## KBH4 [P63mc]
DFT-r2SCAN results
electronic permittivity: 2.07
lowest optical vibration at Γ: 35 cm⁻¹
highest vibration at Γ, with the longitudinal shift: 2409 cm⁻¹